First-principles data

Crystal & Case & Method & Remark & Result \\
\hline
aqueous reaction SiH(OH)2-NHSiH3 + OH⁻ (Si–N scission, SiN_x cluster model) & 3 additional explicit water molecules, 1 M etchant, associative pathway, not the lowest path found & DLPNO-CCSD(T)/CBS//B3LYP-D4 plus ωB97M-V/SMD solvation & this method missed its lab check; ωB97M-V's Si-N barriers are far below those from measured etch rates & largest free energy barrier at 25 °C measured from the reactants or any preceding minimum 52.8 kJ mol⁻¹ \\
HF2⁻ attack on Ge(SiH3)3–H (molecular model of SiGe) in water with rupture of the Ge–H bond & microsolvated by 3 additional H2O, c(etchant) = 1 mol/L, direct path without an adduct & LC-ωPBE-D3(BJ)/SMD//B3LYP-D4 & this method missed its lab check; ωB97M-V's barriers for Ge and SiGe are far above those from measured etch rates & largest free energy barrier at 25 °C measured from the reactants or any preceding minimum 147.9 kJ mol⁻¹; log10 of the reaction rate per bond in 1/s from the Eyring equation at 25 °C with 1 M etchant -13.1 \\